Compound & Space group & System & Functional & Volume per atom [Å³ per atom] \\
\hline
ordered Zr$_{0.75}$Ti$_{0.25}$O$_2$ & C222, orthorhombic & - & PBEsol & 13.5 \\
BaSrTi$_2$O$_6$ & P4/mmm, tetragonal & under biaxial strain of -1% in the (110) plane & PET-MAD-S 1.6 (machine-learned potential) & 12.2 \\